Calculations on the (110) face of TaReSi4 (space group C2/m, no. 12) (9.0 Å thin film) with DFT-PBE yield a work function Φ of 4.86 eV.